DFT results

Crystal & Functional & ρλ along the worst axis [×10⁻¹⁶ Ω m²] \\
\hline
hexagonal erbium disilicide & DFT (r2SCAN) & 11.8 \\